First-principles data

| Crystal | System | Functional | Remark | Size of the quadrupole coupling C_Q of ¹¹⁵In (mean over 15 sites where that is In) [MHz] | Size of the quadrupole coupling C_Q of ¹¹⁵In (lowest of 15 sites where that is In) [MHz] | Size of the quadrupole coupling C_Q of ¹¹⁵In (highest of 15 sites where that is In) [MHz] | Scatter (1σ) of the size of the quadrupole coupling C_Q of ¹¹⁵In (over 15 sites where that is In) [MHz] | Size of the quadrupole coupling C_Q of ¹¹⁵In (mean over the 5 sites where it's bonded to 4 O) [MHz] | Size of the quadrupole coupling C_Q of ¹¹⁵In (mean over the 7 sites where it's bonded to 5 O) [MHz] |
|---|---|---|---|---|---|---|---|---|---|
| amorphous InGaZnO4 quenched at 3 K/ps | metal atom (of those within 4 Å) whose 1s level changes most at an O vacancy (charge +2) | LAK on r²SCAN geometries | such values missed their lab check, which had only other elements; a learned potential made the glass; some sites include a lasting rearrangement of the glass | 264 | 92 | 469 | 112 | 279 | 269 |